Computed values

| Compound | Space group | Theory | Calculated band gap E_g [eV] |
|---|---|---|---|
| Sn3O2F2 | Pbcn | r2SCAN+rVV10 | 0.92 |
| HgCd2SeS2 | Cmc21 | DD-r2SCANH with spin-orbit coupling | 1.61 |
| cubic Cs6MgGe8 | Pa-3 | HSE06 hybrid DFT | 2.06 |
| monoclinic BaAg7FeV7F48 | C2/m | HSE06 hybrid DFT | 1.07 |